Calculated properties

Ga2In2Co2Fe (space group Fmmm)
functional: LDA
remark: doubtful: the cells may be in different spin or electronic states, so their differences needn't come from the stated change
density of electronic states g(E) within roughly 0.4 eV on either side of the Fermi level: 0.788 states/eV per atom

Ba2TiCuN (space group P4/mmm)
functional: HSEsol
frequency of the lowest Γ-point optical mode (negative values denote imaginary frequencies): -115.9 cm⁻¹

InSc5Hf3 (space group Imm2)
functional: PBEsol
E_form: -0.04 eV/atom

Hg5Se4Te (space group R3m), +1.2% [0001] uniaxial strain
functional: r2SCAN
average transverse strain: -0.371 %